[B3LYP-D4/C-PCM] NH3-assisted hydrolysis of the Si–O bond in the SiO2 cluster model Si(OH)2F-OSiH3 in aqueous solution, explicit solvation by 3 further H2O, 1 mol dm⁻³ etchant, by an associative mechanism (remark: this method missed its lab check): Gibbs free energy at 25 °C of the upper point relative to the lower point (points taken from the ωB97M-V barrier) = 46.8 kJ/mol
[RPBE//rev-vdW-DF2] reaction NiCp(NO)(g) + AlI3(g) + 9/2 H2(g) → NiAl(s) + CpH(g) + NH3(g) + H2O(g) + 3 HI(g) (remark: this method missed its lab check, putting depositions too far uphill): ΔEel for the reaction = -1.69 eV, reaction free energy at 200 °C with each gas at 1 bar = -1.20 eV, reaction free energy at 300 °C with each gas at 1 bar = -1.20 eV, reaction free energy at 400 °C with each gas at 1 bar = -1.18 eV
[HSE06 ΔSCF on r²SCAN geometries] amorphous In-Ga-Zn oxide (In:Ga:Zn = 1:3:2), O atom (of a hydroxyl; neighbours Ga at 1.96 Å (which has 5 O), Zn at 2.21 Å (5 O); H at 0.966 Å; 0.97 Å from the defect) at interstitial H (charge -1; as a hydroxyl; nearest metals Ga at 2.4 Å, Zn at 2.6 Å, In at 2.9 Å, Zn at 3.0 Å and Zn at 3.0 Å) (remark: a learned potential made the glass; metals trap two of the electrons, and in HSE06 such forms are almost never as stable as charge +1; includes a lasting rearrangement of the glass; without the cell's charged background, about 0.2 eV higher per unit of positive charge): ΔEB(O 1s) with respect to the pristine-film O average = 0.44 eV
[r2SCAN] non-crystalline InGaZnO4, O atom (of a hydroxyl; neighbours Ga at 1.88 Å (which has 4 O), Zn at 2.06 Å (5 O); H at 0.992 Å; 0.99 Å from the defect) at interstitial H (charge +1; as a hydroxyl; nearest metals Zn at 2.3 Å, Ga at 2.4 Å, Zn at 2.8 Å, In at 3.0 Å and Ga at 3.1 Å) (remark: such values missed their lab check; a learned potential made the glass; the structure isn't a minimum in HSE06; includes a lasting rearrangement of the glass): ¹⁷O quadrupolar coupling constant C_Q = -4.74 MHz, quadrupole asymmetry parameter η = 0.50
[r²SCAN-D4//ωB97X-D3(BJ)] gaseous TaCl(OMe)⁻, triplet, anion of: chloro(methoxo)tantalum (remark: the singlet is spin-contaminated, so the true gap is probably about twice this; a ground state's spin is unsure): electronic energy of the singlet state with respect to the triplet state = -0.09 eV
[RPBE ΔSCF on r²SCAN+rVV10 geometries] clean W(110) surface, surface W atom (bonded to 10 W, and to N of the adsorbate; level with the adsorbate-free surface's top heavy atom; one of 2 alike) beside reacted NH2 (split into NH (on W) and H (on W)), surface coverage 0.88 nm⁻² (remark: its lab check passed, but had no case like this; other products may be lower): W 4f7/2 XPS peak position on a Fermi-referenced binding-energy scale calibrated with one measured line = 31.23 eV, W 4f7/2 BE shift from the substrate signal = -0.17 eV
[ωB97X-D3(BJ)] gaseous BClI2⁺, doublet, rearranged, cation of: chlorodiiodoborane: harmonic normal-mode frequency no. 1 of 6 counted from the lowest = 128 cm⁻¹, harmonic normal-mode frequency no. 2 of 6 counted from the lowest = 151 cm⁻¹, harmonic normal-mode frequency no. 3 of 6 counted from the lowest = 317 cm⁻¹, harmonic normal-mode frequency no. 4 of 6 counted from the lowest = 319 cm⁻¹, harmonic normal-mode frequency no. 5 of 6 counted from the lowest = 596 cm⁻¹, harmonic normal-mode frequency no. 6 of 6 counted from the lowest = 1087 cm⁻¹
[r²SCAN+rVV10] Si32P4O74 model of phosphosilicate glass with one phosphorus atom per eight silicon atoms, reaction P=O + NH3 → P(NH2)-OH of one molecule with one P=O bond, at one 1.46 Å bond picked as typical, with the attacked P bonded to O at 1.46, O at 1.55, O at 1.57 and O at 1.57 Å, and the double bond's O to 1 P, before the molecule comes (remark: the glass is a bond-switching model): q_Bader(attacked P) = 3.78 e, net charge of the double-bond O atom (Bader partitioning) = -1.48 e